{"compound": "ZrTaC2 (zirconium tantalum carbide)", "space_group": "Pmmn", "system": "(010) slab, 6.8 Å thick film", "method": "HSE", "density of states within about 0.2 eV of the Fermi level [states/eV per atom]": 0.203}
{"compound": "TaNb2Ge6 (tantalum niobium germanide)", "space_group": "C222", "system": "(001) slab, 20.2 Å thick film", "method": "DFT-LDA", "density of states within about 0.2 eV of the Fermi level [states/eV per atom]": 0.562}
{"compound": "Hf-Zr-Ru-Co compound HfZrRuCo", "space_group": "F-43m", "system": "(110) slab, 9.0 Å thick film", "method": "r²SCAN", "density of states within about 0.2 eV of the Fermi level [states/eV per atom]": 0.565, "spin polarisation near the Fermi level [%]": -5.01, "largest spin moment on one atom [μB]": 1.431}
{"compound": "Y2Al", "space_group": "Pnma", "system": "(010) surface, 10.1 Å film", "method": "BEEF-vdW", "density of states within about 0.2 eV of the Fermi level [states/eV per atom]": 1.157}
{"compound": "(010) Mo2Si3C5 surface", "space_group": "Imm2", "system": "7.6 Å thick film", "method": "r2SCAN+SOC", "density of states within about 0.2 eV of the Fermi level [states/eV per atom]": 0.276}
{"compound": "Mg-Hf-Ni-Al compound MgHf2Ni4Al", "space_group": "P-3m1", "system": "(11-20) slab, 10.3 Å thick film", "method": "rMS-RPBEl", "density of states within about 0.2 eV of the Fermi level [states/eV per atom]": 0.671}
{"compound": "Mg4Au2In", "space_group": "R-3m", "system": "(10-11) surface, 11.9 Å film", "method": "HISS", "density of states within about 0.2 eV of the Fermi level [states/eV per atom]": 0.376}
{"compound": "Ca-Pd-Bi compound CaPdBi", "system": "(100)-oriented film, around 11 Å in thickness, indices relative to the ordered structure's axes, outermost Bi exchanged for Zn", "method": "GGA-PBEsol", "density of states within about 0.2 eV of the Fermi level [states/eV per atom]": 0.481}